DFT results

Calculations on AgIrVO6 [P-31c] with DFT-r2SCAN yield a partial DOS of Ag 4d states at E$_F$ per eV and Ag atom of 0.33, a partial DOS of Ir 5d states at E$_F$ per eV and Ir atom of 0.55, a partial DOS of V 3d states at E$_F$ per eV and V atom of 0.17 and a partial DOS of O 2p states at E$_F$ per eV and O atom of 0.14. With DFT-r2SCAN, we obtain for Mg$_3$PdPt$_2$In$_3$ [P-62m] a partial DOS of Pd 4d states at E$_F$ per eV and Pd atom of 0.12, a partial DOS of Pt 5d states at E$_F$ per eV and Pt atom of 0.19, a partial DOS of In 5s states at E$_F$ per eV and In atom of 0.088 and a partial DOS of In 5p states at E$_F$ per eV and In atom of 0.45.